First-principles data

* monoclinic hafnium(IV) oxide (P2_1/c, No. 14), hafnium-site vanadium, net magnetization 2 μB (q = -1), 3 μB (q = -2): DD-r2SCAN (remark: such values missed their lab check) vertical luminescence energy for conduction-band electron capture, initial defect charge -1 0.45 eV, E_opt (vertical), electron photoionization to the conduction band from charge -2 2.75 eV